Simulation summary

## an adlayer of SiH on Co/Si-terminated CoSi2(110), 1.21 nm² cell
rev-vdW-DF2 results
remark: at best metastable in rev-vdW-DF2
eΦ at an adsorbate coverage of 12.4 per nm²: 4.52 eV
average QTAIM (Bader) charge per adsorbate at 12.4 nm⁻²: 0.07 e
eΦ at an adsorbate coverage of 13.2 per nm²: 4.54 eV
average QTAIM (Bader) charge per adsorbate at 13.2 nm⁻²: 0.09 e
eΦ at an adsorbate coverage of 14.0 per nm²: 4.58 eV
average QTAIM (Bader) charge per adsorbate at 14.0 nm⁻²: 0.08 e

## fully strained (unrelaxed in-plane) epitaxial Ni layer on Ag(111), 3 ML coverage
r²SCAN+rVV10 results
work function, φ: 4.17 eV
min. distance, first deposited layer to substrate silver atoms: 2.68 Å
Bader charge per atom in the first layer: 0.07 e
top-layer spin magnetic moment per atom (Hirshfeld, absolute value): 1.02 μ_B
first moment of the top layer's d-projected DOS relative to E_F: -1.77 eV

## atomic Cl adlayer on Al-terminated Al3Ta(110), supercell area of 1.4 nm²
rev-vdW-DF2 results
remark: the surface itself rearranges; may be far too high, as forms that rebuild the surface were set aside
eΦ at an adsorbate coverage of 12.9 per nm²: 5.44 eV
average QTAIM (Bader) charge per adsorbate at 12.9 nm⁻²: -0.82 e

## layer of adsorbed C5H5 on a Mo(321) slab, supercell area of 1.67 nm²
rev-vdW-DF2 results
eΦ at an adsorbate coverage of 2.4 per nm²: 3.46 eV
average QTAIM (Bader) charge per adsorbate at 2.4 nm⁻²: -0.81 e
eΦ at an adsorbate coverage of 3.0 per nm²: 3.43 eV
average QTAIM (Bader) charge per adsorbate at 3.0 nm⁻²: -0.67 e
eΦ at an adsorbate coverage of 3.6 per nm²: 3.37 eV
average QTAIM (Bader) charge per adsorbate at 3.6 nm⁻²: -0.84 e

## pseudomorphic Cu on monolayer h-BN, 2 ML coverage
r²SCAN+rVV10 results
work function, φ: 4.95 eV
min. distance, first deposited layer to substrate nitrogen atoms: 3.19 Å
Bader charge per atom in the first layer: 0.00 e
top-layer spin magnetic moment per atom (Hirshfeld, absolute value): 0.00 μ_B
first moment of the top layer's d-projected DOS relative to E_F: -2.60 eV

## RuAl in Pm-3m, suspended 1.33 nm diameter [111]-oriented nanowire, 54-atom Al27Ru27 repeat unit
PBEsol on rescaled r²SCAN geometries results
remark: this method missed its lab check on elements' work functions
electron work function: 4.68 eV

## Al(CH3)(ads) on Ru(0001), supercell area of 1.02 nm²
rev-vdW-DF2 results
eΦ at an adsorbate coverage of 1.0 per nm²: 5.01 eV
average QTAIM (Bader) charge per adsorbate at 1.0 nm⁻²: 1.06 e
eΦ at an adsorbate coverage of 5.9 per nm²: 4.66 eV
average QTAIM (Bader) charge per adsorbate at 5.9 nm⁻²: 1.09 e
eΦ at an adsorbate coverage of 6.9 per nm²: 4.66 eV
average QTAIM (Bader) charge per adsorbate at 6.9 nm⁻²: 1.09 e

## an adlayer of NO on Si-terminated TiSi(210) (axes b < c < a), 0.97 nm² cell
rev-vdW-DF2 results
remark: the surface itself rearranges; at best metastable in rev-vdW-DF2; lies above a mixture of thinner and denser layers in rev-vdW-DF2
eΦ at an adsorbate coverage of 8.2 per nm²: 5.92 eV
average QTAIM (Bader) charge per adsorbate at 8.2 nm⁻²: -1.71 e
eΦ at an adsorbate coverage of 10.3 per nm²: 6.01 eV
average QTAIM (Bader) charge per adsorbate at 10.3 nm⁻²: -1.52 e

## Si-terminated IrSi(011) bearing a N(CH3)2 adlayer (axes b < a < c), supercell area of 1.57 nm²
rev-vdW-DF2 results
eΦ at an adsorbate coverage of 4.4 per nm²: 3.89 eV
average QTAIM (Bader) charge per adsorbate at 4.4 nm⁻²: -0.71 e
eΦ at an adsorbate coverage of 5.1 per nm²: 3.85 eV
average QTAIM (Bader) charge per adsorbate at 5.1 nm⁻²: -0.71 e

## Ir(111) + 5.2 H/nm² (adsorbed on the bare surface), 0.76 nm² supercell
rev-vdW-DF2//r²SCAN+rVV10 results
remark: r2SCAN+rVV10 missed its lab check on level shifts
E_vac − E_F: 5.67 eV
modification-induced work function change, ΔΦ: -0.10 eV

## an adlayer of CN on Si-terminated tetragonal MoSi2(112), 1.24 nm² cell
rev-vdW-DF2 results
remark: the surface itself rearranges
eΦ at an adsorbate coverage of 8.1 per nm²: 7.57 eV
average QTAIM (Bader) charge per adsorbate at 8.1 nm⁻²: -1.25 e
eΦ at an adsorbate coverage of 9.7 per nm²: 7.70 eV
average QTAIM (Bader) charge per adsorbate at 9.7 nm⁻²: -1.17 e

## coherently strained Hf film on bare ZrN(100), 1 ML thick
r²SCAN+rVV10 results
work function, φ: 4.09 eV
min. distance, first deposited layer to substrate nitrogen atoms: 2.18 Å
Bader charge per atom in the first layer: 0.24 e
top-layer spin magnetic moment per atom (Hirshfeld, absolute value): 0.66 μ_B
first moment of the top layer's d-projected DOS relative to E_F: 1.69 eV